Simulation summary

Compound	System	Theory	Remark	Thermochemical threshold at 0 K [eV]
gas-phase dissociative electron attachment e⁻ + Ta(NtBu)(OH)3 → Ta(OH)3 + NtBu⁻	-	ωB97M-V//ωB97X-D3(BJ)	not checked against measurements	5.47
electron-impact ion-pair formation from gas-phase CF3CH=CHF giving CF3CHCH⁺ and F⁻	parent molecule: (E)-1,3,3,3-tetrafluoropropene	B2GP-PLYP-D3(BJ)//ωB97X-D3(BJ)	not checked against measurements	11.19
the gas-phase dissociative ionization e⁻ + RhCp(CO)(NMe3) → Rh(CO)(NMe3)⁺ + Cp + 2 e⁻	-	r2SCAN-D4//ωB97X-D3(BJ)	not checked against measurements; a ground state's spin is unsure	9.67
gas-phase dissociative electron attachment e⁻ + AsMe2 → AsMe + CH3⁻	-	B2GP-PLYP-D3(BJ)//ωB97X-D3(BJ)	not checked against measurements	2.52